Calculations on (cyclopentadienyl)tris(dimethylamido)hafnium adsorbed on a full inhibitor layer of pyrrole (bound by pyrrole → C4H4N* + ½ H2; 4.7 per nm²), less one molecule per cell, on clean (110) facet of W (lateral cell area: 1.48 nm²) with transition-state theory on rev-vdW-DF2//r2SCAN+rVV10 (remark: not checked against measurements; with estimated vibrations) yield an Arrhenius activation energy for molecular desorption (250 °C) of 0.86 eV, a 150 °C rate constant for desorption as the intact molecule, as log10(k/s⁻¹) of 8.8, a 250 °C rate constant for desorption as the intact molecule, as log10(k/s⁻¹) of 10.8 and a 350 °C rate constant for desorption as the intact molecule, as log10(k/s⁻¹) of 12.1. With r2SCAN + Landauer transport, we obtain for interstitial C at the asymmetric 48.9° grain boundary (1 -4 0)/(-10 -2 7) (Σ51) in bcc Mo (site ranked 10 of 123 from the most stable by a learned potential, 0.81 solute atoms per nm²) (remark: this method missed its lab check on pure metals' clean boundaries; the solute changed the boundary's structure) an impurity-induced excess boundary resistance (resistance × area) of -0.011 fΩ m², a resistance-area product of 1.01 fΩ m², an average reflection probability R for electrons incident from the (1 -4 0) grain of 56.1 %, an average reflection probability R for electrons incident from the (-10 -2 7) grain of 53.9 % and a conductance per area from the Landauer formula of 0.5459 ×10¹⁵ S/m².